{"formula": "Zr2CO", "sg": "R-3m", "case": "at 6 GPa", "xc": "MS0", "computed E_g [eV]": 0.00}